Ga₂OY₄ (space group No. 11) by r2SCAN → formation energy per atom -1.36 eV per atom
P₂Pt₂SrY (space group No. 164), As-on-P substitution (AsP), 1 out of 8 by r²SCAN+SOC → near-Fermi-level density of states (DOS, window half-width ≈ 0.4 eV) 0.303 states/eV per atom
CrPd₃Ti₄(110) (space group No. 123), film 8.3 angstroms in thickness by r2SCAN → near-Fermi-level density of states (DOS, window half-width ≈ 0.2 eV) 0.821 states/eV per atom, spin polarisation of the electronic states near the Fermi level 3.94 %, maximum local spin moment 3.135 Bohr magnetons
HfN₂Nb (space group No. 187), B-on-N substitution (BN) (next to 3 Hf and 3 Nb), 1 out of 24 by r2SCAN (remark: doubtful: two programs disagree under PBEsol) → substitution energy E_sub 2.11 eV
Ag₃Cl₄Li(100) (space group No. 121), film 8.7 angstroms in thickness by WC → ionization energy 7.27 eV
thortveitite-type O₇Si₂Y₂, Ru-on-Si substitution (RuSi), 16.7% Ru doping by DD-r²SCANH → calculated maximum bandgap in the neighbourhood of the Fermi energy 4.978 eV, calculated highest occupied to lowest unoccupied eigenvalue gap 4.978 eV
CrNi₅ (space group No. 189) by r2SCAN (remark: doubtful) → Hill-averaged shear modulus GH 87.94 GPa, Young's modulus (Voigt–Reuss–Hill average) 230.3 GPa, elastic tensor component C11 332.4 GPa, elastic tensor component C12 154.8 GPa, elastic tensor component C13 112.2 GPa, elastic tensor component C33 391.7 GPa
AgCu₉(110) (space group No. 123), film 3.7 angstroms in thickness by r2SCAN → mean nearest-neighbor separation 2.451 Å, separation of the film's two opposite outermost atomic planes 2.138 Å, minimum interatomic distance 2.416 Å
InNi₈Sn₂(001) (space group No. 71), film 5.5 angstroms in thickness by r2SCAN → mean nearest-neighbor separation 2.513 Å, separation of the film's two opposite outermost atomic planes 3.604 Å, minimum interatomic distance 2.482 Å
Au₂BaS₃SeSi (space group No. 1), P-on-S substitution (PS) (site 3 of 3), 16.7% P doping by r2SCAN → unit cell dimension a 6.497 Å, unit-cell edge length b 6.453 Å, length of lattice vector c 6.533 Å, doped-site bond distance d_avg, averaged over the 2 nearest neighbours 2.268 Å, lattice volume change on a per-atom basis -2.505 %
AlAu₂Sr₂ (space group No. 12), neutral Al vacancy (VAl), supercell size: 30 atoms by vdW-DF-cx → near-Fermi-level density of states (DOS, window half-width ≈ 0.4 eV) 0.603 states/eV per atom
AsGa(100) (space group No. 136), film 6.9 angstroms in thickness by HSEsol → ionization energy 5.55 eV; vs observed: AsGa (F-43m): ionisation energy 5.54 eV ((100) face, average over various surface reconstructions)
B₄HfNb₂(010) (space group No. 71), film 8.3 angstroms in thickness by rMS-RPBEl (remark: doubtful: it includes the strain energy of another functional's geometry) → surface energy 3.91 J m-2
Nb₁₅Ti (space group No. 221) by r2SCAN → unit cell dimension a 6.598 Å
Ag₄Ti (space group No. 12), W-on-Ti substitution (WTi), 1 out of 6 by r2SCAN → unit cell dimension a 9.151 Å, unit-cell edge length b 4.018 Å, length of lattice vector c 6.471 Å, doped-site bond distance d_avg, averaged over the 12 nearest neighbours 2.859 Å, lattice volume change on a per-atom basis -0.002 %
AlBeGaSe₄ (space group No. 82), In-on-Al substitution (InAl), 1 out of 8 by HSE06 → calculated maximum bandgap in the neighbourhood of the Fermi energy 2.637 eV, calculated highest occupied to lowest unoccupied eigenvalue gap 2.637 eV